DFT results

* CsK2Br3 [Immm], (010)-oriented surface, 3.4 Å thin film: PET-OMat-S (machine-learned potential) surface energy γ 0.10 J m-2
* WMo2CrC4 [Imm2]: DFT-r2SCAN ΔH_f -0.09 eV per atom
* WPt5Cu4 [P4/mmm], (110)-oriented surface, 3.9 Å thin film: HISS theoretical E_g 0.00 eV
* Ti3C2N [Immm], (010)-oriented surface, 6.4 Å thin film: DFT-PBEsol theoretical E_g 0.00 eV